Calculated properties

amorphous SiO2 with 4.1 OH groups/nm², C atom (bonded to 3 H and In; C-In 2.18 Å; one of 2 alike) of intact adsorbed InMe3, at a coverage of 0.69/nm² / r²SCAN+rVV10 (remark: one small patch, and a learned potential made the glass; the surface is metastable, as it has a lower form) / length of the C–H bond 1.09 Å / vertical distance above the highest heavy atom of the adsorbate-free surface 1.3 Å